r2SCAN meta-GGA gives titanium aluminide (space group #65) (using the MoAl cell parameters) (remark: without LO-TO splitting) a highest optical phonon frequency at Γ of 389 cm-1.

SevenNet-0 (machine-learned potential) predicts that Ruddlesden-Popper strontium orthostannate (space group #139) (remark: without LO-TO splitting) has a highest optical phonon frequency at Γ of 641 cm-1.